DFT results

crystal & functional & remark & result \\
\hline
non-crystalline ZrO$_{2}$-Sc$_{2}$O$_{3}$-SrO (molar ratio 69.1:21.2:9.7) & r²SCAN with HSE06's shift & a learned potential made the glass & calculated Tauc bandgap E$_{g}$ 5.17 eV; optical constant n at 633 nm 2.116 \\
amorphous Hf36Sc36Ta28 oxide & r²SCAN+rVV10 & a learned potential made the glass & dens. 7.382 g/cc; Young modulus 129 GPa; average cation coordination number 6.16; mean bond distance 2.075 Å; formation energy -3.54 eV/atom \\
amorphous As25S75 & r²SCAN+rVV10 & a learned potential made the glass & dens. 2.621 g/cc; Young modulus 11.4 GPa; mean coordination 2.25; mean bond distance 2.203 Å; formation energy -0.0125 eV/atom \\
non-crystalline Al$_{0.62}$Sr$_{0.25}$La$_{0.13}$ON$_{0.25}$ & r²SCAN with HSE06's shift & a learned potential made the glass & calculated Tauc bandgap E$_{g}$ 4.33 eV; optical constant n at 633 nm 1.846 \\
non-crystalline La$_{2}$O$_{3}$-Nb$_{2}$O$_{5}$-ZrO$_{2}$-Bi$_{2}$O$_{3}$ (molar ratio 25:21.9:43.8:9.4) & r²SCAN with HSE06's shift & a learned potential made the glass & calculated Tauc bandgap E$_{g}$ 4.17 eV; optical constant n at 633 nm 2.175 \\
non-crystalline Hf$_{0.73}$Si$_{0.27}$O$_{0.84}$N$_{0.77}$ & r²SCAN+rVV10 & a learned potential made the glass & dens. 8.311 g/cc; Young modulus 150 GPa; average cation coordination number 5.47; mean bond distance 2.060 Å; formation energy -2.52 eV/atom \\
amorphous Ga87Zn13 oxide & r²SCAN with HSE06's shift & a learned potential made the glass & optical constant n at 633 nm 1.892 \\
non-crystalline GeO$_{2}$-Nb$_{2}$O$_{5}$-TiO$_{2}$-Bi$_{2}$O$_{3}$ (molar ratio 74:12.1:10.4:3.5) & r2SCAN & a learned potential made the glass & DC dielectric constant 9.31 \\
non-crystalline Si$_{0.54}$Mg$_{0.3}$B$_{0.16}$O$_{0.74}$N$_{0.58}$ & r²SCAN with HSE06's shift & a learned potential made the glass & calculated Tauc bandgap E$_{g}$ 5.09 eV; optical constant n at 633 nm 1.741 \\
non-crystalline SiO$_{2}$-La$_{2}$O$_{3}$ (molar ratio 94.2:5.8) & r²SCAN with HSE06's shift & a learned potential made the glass & optical constant n at 633 nm 1.546 \\
amorphous Sb19Ge18Se45Te18 & r²SCAN+rVV10 & a learned potential made the glass & dens. 4.973 g/cc; Young modulus 18.5 GPa; mean coordination 2.59; mean bond distance 2.570 Å; formation energy -0.133 eV/atom \\
non-crystalline Ta$_{2}$O$_{5}$-SiO$_{2}$-Al$_{2}$O$_{3}$ (molar ratio 57.3:38.7:4) & r2SCAN & a learned potential made the glass & DC dielectric constant 11.6 \\